{"compound": "Zr2SeTe3", "space_group": "Pm", "system": "freestanding sheet, 1 layer", "method": "DFT-LDA", "remark": "doubtful", "vacuum work function [eV]": 5.14}
{"compound": "GaVHf", "system": "thin film exposing the (100) face, about 9 Å thick (on the ordered crystal's own axes), with Al for the outermost Ga", "method": "DFT (PBEsol)", "vacuum work function [eV]": 4.06}
{"compound": "Sn2PdMg2", "space_group": "I4_1/amd", "system": "(001) face, 14.7 Å film", "method": "DFT (r2SCAN)", "vacuum work function [eV]": 4.03}
{"compound": "Pt2IrNb3", "space_group": "P4/mmm", "system": "(101) face, 5.5 Å film", "method": "DFT (r2SCAN)", "vacuum work function [eV]": 4.54}
{"compound": "Tl2WCl4Br2", "space_group": "C2/m", "system": "(001) surface, 11.4 Å film", "method": "rev-vdW-DF2", "vacuum work function [eV]": 4.66}
{"compound": "Pt3Co", "space_group": "Pm-3m", "system": "(111) face, 11.1 Å film", "method": "vdW-DF-cx+SOC", "vacuum work function [eV]": 5.54}
{"compound": "LuAu3", "system": "(100) film, about 7 Å thick, with Cu for the outermost Au", "method": "DFT (r2SCAN)", "vacuum work function [eV]": 3.83}
{"compound": "BaCuCrAs2", "space_group": "I-4m2", "system": "(100) surface, 6.1 Å film", "method": "WC", "remark": "doubtful: the cells may differ in a second way, such as a distortion that only some of them made, so their differences needn't come from the stated change", "vacuum work function [eV]": 3.07}
{"compound": "ZnCuPdCa", "space_group": "R3m", "system": "(11-20) face, 4.3 Å film", "method": "DFT (PBEsol)", "vacuum work function [eV]": 4.01}
{"compound": "GaZn2Y3", "space_group": "P-3m1", "system": "(11-20) face, 10.0 Å film", "method": "DFT (PBEsol)", "vacuum work function [eV]": 3.60}
{"compound": "Ti3Ga", "space_group": "Pmmn", "system": "(100) surface, 6.9 Å film", "method": "DFT (PBEsol)", "vacuum work function [eV]": 4.35}
{"compound": "C14 Laves phase Cd2Yb", "system": "(10-10) face, 5.1 Å film", "method": "DFT (r2SCAN)", "vacuum work function [eV]": 3.17}
{"compound": "Pd2La2SiAs", "space_group": "P-6m2", "system": "(11-20) face, 4.3 Å film", "method": "DFT (PBEsol)", "vacuum work function [eV]": 3.75}
{"compound": "RhTaP", "space_group": "Pnma", "system": "(001) face, 14.3 Å film", "method": "DFT (PBEsol)", "vacuum work function [eV]": 4.42}
{"compound": "Sc4AsS3", "space_group": "I4/mmm", "system": "(100) face, 5.2 Å film", "method": "DFT (PBEsol)", "vacuum work function [eV]": 3.37}
{"compound": "SnCuCa", "space_group": "P-62m", "system": "(10-10) face, 12.7 Å film", "method": "vdW-DF3-opt2", "vacuum work function [eV]": 3.27}